DFT results

monoclinic zirconium copper silicide (Zr3Cu2Si4) (space group C2/m) by r2SCAN -> elastic constant (C44) 90.8 GPa, elastic constant (C55) 65.4 GPa, elastic constant (C66) 114 GPa, elastic constant (C15) -9.0 GPa, elastic constant (C25) -0.8 GPa, elastic constant (C35) -0.5 GPa
triclinic C20H26N4 (space group P-1) by r2SCAN+rVV10 -> elastic constant (C45) 2.4 GPa, elastic constant (C46) -2.2 GPa, elastic constant (C56) -3.0 GPa
SrBi5O9 (space group P1) by r2SCAN+rVV10 -> elastic constant (C11) 81.1 GPa, elastic constant (C12) 48.0 GPa, elastic constant (C13) 43.3 GPa, elastic constant (C22) 120 GPa, elastic constant (C23) 45.1 GPa, elastic constant (C33) 89.8 GPa
monoclinic Pd4PtBi intermetallic (space group C2/m) by r2SCAN -> elastic constant (C44) 35.7 GPa, elastic constant (C55) 28.9 GPa, elastic constant (C66) 39.1 GPa, elastic constant (C15) 15.0 GPa, elastic constant (C25) -19.1 GPa, elastic constant (C35) 1.8 GPa